DFT results

r2SCAN+rVV10 with HSE06 band edges run on bilayer with HfNBr on top of GaGeTe (remark: this method failed a lab check: barrier for holes) finished: valence band step from HfNBr to GaGeTe = 1.74 eV
r2SCAN+rVV10 run on bilayer TaFe2Te2 finished: normal interface stiffness (Knn) = 54.0 GPa/nm, interlayer gap d_gap (nucleus to nucleus) = 3.40 Å
r2SCAN+rVV10 run on zircon-type CaCrO4(100)/rhombohedral InSe(0001) finished: work of separation per unit area = 0.285 J m⁻², closest atomic contact across the interface = 3.07 Å, dipole-induced potential shift at the interface = 0.0580 eV
r2SCAN+rVV10 with HSE06 band edges run on cubic Ir(110) contact on tetragonal AgAuF4(110) (remark: this method failed a lab check: a barrier's change between two metals on one substrate) finished: Ec − EF at the interface = 0.655 eV, EF − Ev at the interface = 1.65 eV
r2SCAN+rVV10 with HSE06 band edges run on cubic Si(111)/InSe(0001) (P63/mmc) heterointerface finished: valence band step from InSe to Si = -0.570 eV, conduction band step from InSe to Si = -0.576 eV
r2SCAN+rVV10 run on Pm-3m SrTl(100) on P42/nmc ZrO2(001) finished: closest atomic contact across the interface = 2.39 Å, dipole-induced potential shift at the interface = -0.802 eV
r²SCAN run on Yb/ZnTe(001) stack finished: specific interfacial energy = -3.32 J m⁻²
r2SCAN+rVV10 with HSE06 band edges run on rhombohedral Sb2Te2Se(0001)/cubic Si(111) heterointerface finished: valence band step from Si to Sb2Te2Se = 0.314 eV, conduction band step from Si to Sb2Te2Se = -0.595 eV
r2SCAN+rVV10 run on cubic MgAl2O4(110)/orthorhombic Sb2Se3(100) finished: work of separation per unit area = 0.596 J m⁻², closest atomic contact across the interface = 2.20 Å, dipole-induced potential shift at the interface = 0.566 eV
r²SCAN run on C15b ZrNi5 finished: maximum magnetic moment on an individual atom = 0.70 μ_B, magnetization = 0.25 T, magnitude of the spin polarisation P at the Fermi energy = 61 %, energy gain of the FM state over the most stable alternative spin configuration = 63 meV per magnetic atom
r2SCAN+rVV10 with HSE06 band edges run on P2/c InTaO4(010) on Ibam Ba2ZnSb2(010) finished: valence band step from Ba2ZnSb2 to InTaO4 = -3.52 eV, conduction band step from Ba2ZnSb2 to InTaO4 = 1.22 eV
HSE06 + SOC run on MgS0.1875Se0.8125/InP on InP(110) finished: valence band step from InP to MgS0.1875Se0.8125 = -1.46 eV, calculated band gap Eg of MgS0.1875Se0.8125 = 3.60 eV, calculated band gap Eg of InP = 1.38 eV
r2SCAN+rVV10 with HSE06 band edges run on P-3m1 ZrS2(0001) on I4/mmm BaO2(001) finished: valence band step from BaO2 to ZrS2 = -0.540 eV, conduction band step from BaO2 to ZrS2 = -2.73 eV
r2SCAN with hybrid band edges run on Nb0.7Zr0.3O2.35 on a 4H-SiC substrate (remark: a learned potential made the glass; this method failed a lab check: barrier for electrons) finished: conduction band discontinuity (Nb0.7Zr0.3O2.35 relative to 4H-SiC) = -0.0810 eV
r2SCAN+rVV10 with HSE06 band edges run on rhombohedral RhF3(01-12)/aragonite-type LaBO3(101) heterointerface finished: valence band step from LaBO3 to RhF3 = 0.237 eV, conduction band step from LaBO3 to RhF3 = -3.29 eV
r²SCAN run on GaNbF6(11-26) (space group R-3, no. 148) finished: surface energy σ = 0.04 J m⁻²
r2SCAN+rVV10 with HSE06 band edges run on cubic LaB6(111) contact on trigonal BaMg2As2(0001) (remark: this method failed a lab check: a barrier's change between two metals on one substrate) finished: Ec − EF at the interface = 0.550 eV, EF − Ev at the interface = 1.02 eV
r²SCAN run on La3Sb5O12 (space group I-43m, no. 217) finished: bulk modulus B = 58 GPa
r2SCAN+rVV10 run on P-3m1 La2O3(0001) on P41212 TeO2(110) finished: work of separation per unit area = 0.526 J m⁻², closest atomic contact across the interface = 2.28 Å, dipole-induced potential shift at the interface = 0.0811 eV
r2SCAN+rVV10 run on cubic Lu2Ti2O7(110)/fluorite ThO2(110) finished: work of separation per unit area = 1.18 J m⁻², closest atomic contact across the interface = 1.94 Å, dipole-induced potential shift at the interface = 1.14 eV
r2SCAN+rVV10 run on CsCl-type TlCl(100)/rock-salt NdN(100) finished: work of separation per unit area = 0.344 J m⁻², closest atomic contact across the interface = 3.06 Å, dipole-induced potential shift at the interface = 0.284 eV
r2SCAN+rVV10 run on fcc Ag(100)/orthorhombic SrZnO2(101), lattice match 2 finished: closest atomic contact across the interface = 2.39 Å, dipole-induced potential shift at the interface = 1.06 eV
r2SCAN+rVV10 run on Ba2CaP2 (space group Cmcm, no. 63) finished: bulk modulus B = 38 GPa
r2SCAN+rVV10 run on Fm-3m Mg2Ge(110) on I-42d CuInSe2(101) finished: work of separation per unit area = 1.14 J m⁻², closest atomic contact across the interface = 2.60 Å, dipole-induced potential shift at the interface = -0.855 eV